DFT results

ordered Mg<sub>0.75</sub>Zn<sub>0.25</sub>SiN<sub>2</sub> (space group P1, triclinic) was studied in B3LYP (remark: doubtful: it includes the strain energy of another functional's geometry), where its energy of mixing from ZnSiN2 and MgSiN2 in the Pna21 structure equals -2.853 meV/atom.